thermal ALD of Rh on Rh(100) from RhCp(CO)2, then CH3OH, doses: 10 Pa for 2 s then 100 Pa for 10 s, with 5 s purges by a mean-field microkinetic model on RPBE//rev-vdW-DF2 (worse than guessing on published processes) (remark: this model missed its lab check; the precursor already loosens a ligand as it lands; the model has no sink for the precursor's carbon, so any that stays limits growth; saturation is unsure, as dense layers rebuild the surface; no growth of Rh, with solid C favoured; that may be false, as this functional puts deposition too far uphill) → net Rh GPC at 100 °C 0.00 atoms/nm², net Rh GPC at 200 °C 0.00 atoms/nm², net Rh GPC at 300 °C 0.00 atoms/nm², net Rh GPC at 400 °C 0.00 atoms/nm²
pristine tungsten (110) surface, one impact of a neutral 50 eV Ar atom, approach at 75° from perpendicular, extrapolated incoming path passing two first-layer W atoms at 1.79 and 1.24 Å, target temperature 0 K, depth increasing inward from the highest host atom by r²SCAN molecular dynamics (remark: one trajectory, not a mean) → nearest-neighbor distance of the projectile at t = 0.8 fs 4.35 Å, nearest-neighbor distance of the projectile at t = 5 fs 4.25 Å, nearest-neighbor distance of the projectile at t = 9.2 fs 4.25 Å, nearest-neighbor distance of the projectile at t = 13.4 fs 3.96 Å, nearest-neighbor distance of the projectile at t = 17.6 fs 3.66 Å, nearest-neighbor distance of the projectile at t = 21.8 fs 3.46 Å